Calculated properties

Nb5Mo4Cu (#123), neutral Cu_Mo (8-fold site), 40-atom supercell, elemental reference states by PBEsol -> defect formation enthalpy ΔHf 0.90 eV
Cd3PCl3 (#6) by HSE12+SOC -> calculated max. energy gap near EF 2.449 eV, calculated occupied-unoccupied gap 2.449 eV [lab value: Cd3PCl3 (phase not stated): optical gap = 2.7 eV (UV-visible absorption)]
InGa5P6 (#25), neutral V_P (site 1 of 4), 24-atom supercell, elemental reference states by SevenNet-0 (machine-learned potential) -> defect formation enthalpy ΔHf 2.51 eV
TaNi5 (Cmmm), (100) surface, 5.4 Å film by r2SCAN -> mean nearest-neighbour distance 2.446 angstrom, film thickness t from the outermost nuclear positions 3.721 angstrom, shortest interatomic distance 2.393 angstrom
K2TaSnO6 (#225), In_Sn, substituted fraction x = 1/4 by PBEsol -> DOS near EF (about ±0.4 eV) 0.605 states/eV per atom
CoCu8 (#139), (001) facet, 7.1 Å slab by r2SCAN+rVV10 (remark: doubtful: it includes the strain energy of another functional's geometry) -> specific surface energy 2.10 J/m²
A15 trimolybdenum silicide (#223), W_Si, substituted fraction x = 1/8 by rev-vdW-DF2 -> DOS near EF (about ±0.4 eV) 0.580 states/eV per atom
Cu2TeSe3 (Cc), (010) surface, 11.4 Å film by PET-OMat-S (machine-learned potential) -> specific surface energy 0.13 J/m²
GaAl3As3Sb (#156), (11-20) facet, 4.1 Å slab by r2SCAN -> specific surface energy 0.55 J/m²
Mg3Y3Rh2Zn (#189) by r2SCAN -> formation energy from the elements -0.53 eV/atom
Pt2Si (I4/mmm), Bi substituting for Pt, 1 in 32 by vdW-DF3-opt1 (remark: doubtful: it includes the strain energy of another functional's geometry) -> energy of substitution 3.99 eV
Mg2HgZnTe4 (#6), I_Te (next to 1 Hg, 1 Mg and 2 Zn), substituted fraction x = 1/16 by r2SCAN -> energy of substitution 0.73 eV
RhCo5Ni (#160), (11-20) facet, 6.3 Å slab by PBEsol -> E_vac − EF 4.58 eV
Na2AcSbTe4 (#10), Se_Te (next to 1 Ac, 3 Na and 2 Sb), substituted fraction x = 1/16 by PBEsol -> energy of substitution -0.35 eV
Ta3Mo3C4 (P4mm) by PET-OMat-S (machine-learned potential) -> lowest Γ-point phonon frequency excluding acoustic modes (imaginary reported as negative) 51.68 cm⁻¹
PtPbAsO6 (#149) by r2SCAN -> cell length a 5.095 angstrom, cell length c 5.040 angstrom